Formula & Symmetry & Functional & Result \\
\hline
ZrTa7Co2Ni2 & No. 35 & r²SCAN & mean distance from Zr to its 15 nearest neighbours 3.026 Å \\
HfZrTiPtAu2Al3 & No. 6 & r²SCAN & mean distance from Zr to its 15 nearest neighbours 3.140 Å; mean distance from Ti to its 15 nearest neighbours 3.113 Å \\
Zr3VCo2 & No. 42 & r²SCAN & mean distance from Zr to its 15 nearest neighbours 3.060 Å \\
Hf3ZrCo4Zn4 & No. 8 & r²SCAN & mean distance from Zr to its 15 nearest neighbours 2.958 Å; mean distance from Hf to its 15 nearest neighbours 2.954 Å \\